DFT results

When Sn substituting for In in In2GeSiO7 in Cm (1 in 6) is calculated with PBEsol, the substitutional energy is 1.15 eV.
We ran TM on Pb substituting for Sn (site 3 of 3) in Ca2Ag3AlSn4 in C222 (1 in 12) (remark: doubtful: it includes the strain energy of another functional's geometry) and found that its substitutional energy is 0.72 eV.
We ran r2SCAN+SOC on Sb substituting for Bi in La3Sn4Bi in I4/mcm (1 in 4) (remark: doubtful: it includes the strain energy of another functional's geometry) and found that its substitutional energy is -0.58 eV.
We ran HSE06 on Re substituting for Ge in α-GeTe in R3m (1 in 27) and found that its substitutional energy is 2.61 eV.
When I_Te in rhombohedral Ti₂Te₃ in R3̄, no. 148 (1 in 18) is calculated with vdW-DF3-opt2 (remark: doubtful: it includes the strain energy of another functional's geometry), the substitutional energy is -0.02 eV.
When Pb_Ta (next to 4 Mo and 4 W) in orthorhombic Ta₄W₃Mo in Pmmm, no. 47 (1 in 16) is calculated with HSE06, the substitutional energy is 2.38 eV.
We ran HSE06 on As_N in orthorhombic MgZr₃N in Pmmm, no. 47 (1 in 6) and found that its substitutional energy is 3.50 eV.
When Ga_Al in tetragonal YAlGe in I4/mmm, no. 139 (1 in 10) is calculated with optB88-vdW (remark: doubtful: it includes the strain energy of another functional's geometry), the substitutional energy is 0.11 eV.
When Nb substituting for Zr in ZrNi4P2 in P42/mnm (1 in 4) is calculated with PBEsol, the substitutional energy is 1.32 eV.
When In substituting for Ag (6-fold site) in Ca3Ag8 in Im-3m (1 in 32) is calculated with r2SCAN+D3(BJ)+SOC, the substitutional energy is -0.39 eV.
When Hf substituting for Y (14-fold site) in Y4RuPt3 in P4/mmm (1 in 16) is calculated with PBEsol, the substitutional energy is -0.15 eV.
We ran HSE06 on Ag_Cu in hexagonal Ba₄Mg₂RhCu in P6̄m2, no. 187 (1 in 4) and found that its substitutional energy is -0.41 eV.